First-principles data

Formula & Symmetry & System & measured & Theory & Remark & Result \\
\hline
ScInAl2S6 & R3 & Hg substituting for Al (site 1 of 2), 1 in 8 & - & PBEsol & - & net spin moment of the cell 0.986 μB; largest spin moment on one atom 0.090 μB \\
Mo2SSe6TeW2 & - & two-dimensional crystal & - & PBE & doubtful & ionization potential 5.22 eV \\
SSb4Sc4Se8Te3 & - & two-dimensional crystal & - & PBEsol & - & mean distance to the nearest neighbour 2.721 Å; height between the outermost atoms 6.750 Å; lattice constant a 7.915 Å; mean distance from Te to its 3 nearest neighbours 2.809 Å; mean distance from S to its 3 nearest neighbours 2.472 Å \\
orthorhombic SiO2 (silicon(IV) oxide) & Pna21 & (010) surface plane, 10.7 Å slab & bulk SiO2 (quartz, P3121): band gap 9.0 eV (approximate) & PBE & - & theoretical band gap 3.71 eV \\
body-centered tetragonal zinc monoxide & - & - & ZnO (hexagonal): band gap 3.3 eV (4 K, direct) & HSE06@PBE & - & theoretical band gap 2.57 eV \\
trigonal AlAsPTl & P3m1 & neutral V_Tl defect, 36-atom supercell & - & PBEsol & doubtful & net spin moment of the cell 0.071 μB; largest spin moment on one atom 0.006 μB \\
cubic Au2KRb & Fm-3m & - & - & PBE+D3 & - & volume 30.3 Å³ per atom \\
tetragonal Sr2AlNbO6 (strontium aluminum niobate) & P4/mmm & - & - & r2SCAN & - & lattice constant a 3.932 Å; lattice constant c 7.792 Å; density 5.392 g/cm³; mean distance to the nearest neighbour 2.083 Å; mean distance from Nb to its 6 nearest neighbours 1.962 Å \\
tetragonal Al2AsSb & P-4m2 & - & - & PBE & - & volume 26.8 Å³ per atom \\
SSe3SnTi & - & two-dimensional crystal & - & PBE & - & work function 5.79 eV \\
tetragonal MgO2Pb(100) surface & P4/nmm & 4.0 Å slab & - & HSE06@PBE & - & theoretical smallest direct gap 2.819 eV \\
Ti2HfCN2 & P-3m1 & neutral N interstitial, 24-atom cell, from the pure elements & - & PBE & doubtful: it includes the strain energy of another functional's geometry & defect formation energy 3.21 eV \\
orthorhombic AlGa3InSb5 & Imm2 & neutral V_Ga defect (site 1 of 3), 30-atom supercell, referenced to the pure elements & - & PBE & - & defect formation energy 2.23 eV \\
rhombohedral AlAsInP(11-20) surface & R3m & 6.2 Å slab & - & PBE+D3(BJ) & - & electron affinity 4.75 eV \\
SnPbSe2 & P4/mmm & - & - & PBEsol & - & energy of mixing from PbSe and SnSe in the Fm-3m structure 7.466 meV/atom \\
monoclinic Al5InN6(010) surface & C2/m & 8.9 Å slab & - & r2SCAN & - & ionization potential 4.60 eV \\
hexagonal N2NbTa(11-20) surface & P-6m2 & 5.9 Å slab & - & PBEsol & - & mean distance to the nearest neighbour 2.099 Å; distance between the film's outermost nuclei 4.207 Å; shortest distance between two atoms 2.034 Å \\
tetragonal BaSi4Sr & I-4m2 & neutral V_Si defect (site 1 of 2), 30-atom supercell, referenced to the pure elements & - & vdW-DF2 & doubtful: it includes the strain energy of another functional's geometry & defect formation energy -0.08 eV \\
monoclinic SbBr3 (antimony(III) bromide) & C2/m & two-dimensional crystal, layer count 2 & - & PBE+D3(BJ) & - & theoretical smallest direct gap 2.410 eV \\
rhombohedral germanium(II) selenide & R3m & - & - & PBE & - & hole mass (harmonic mean over directions) 0.221 m_e \\
rhombohedral C2MoTiW & R3m & neutral H_i defect, 35-atom supercell, referenced to the pure elements & - & SCAN & doubtful: it includes the strain energy of another functional's geometry & defect formation energy -0.42 eV \\
KSnAs & - & (10-10) film, about 7 Å thick & - & PBE0@PBE & - & electron affinity 2.27 eV \\
CoO2Pt delafossite(11-20) surface & - & 5.7 Å slab & - & r²SCAN+rVV10 & doubtful: it includes the strain energy of another functional's geometry & surface energy 2.29 J/m² \\
Pt2S2SeTe & - & two-dimensional crystal & - & optB88-vdW & doubtful: the cell and its end members may not have kept one structure & energy of mixing from PtSSe and PtSTe as such sheets -1.978 meV/atom \\